DFT results

Bi6SbAs3Se4 (P1, #1) by DFT-PBEsol -> mean nearest-neighbour (NN) distance of arsenic for a coordination number of 5 2.948 Å
LuCuCoAsP (C222_1, #20) by DFT-r2SCAN -> mean nearest-neighbour (NN) distance of arsenic for a coordination number of 5 2.386 Å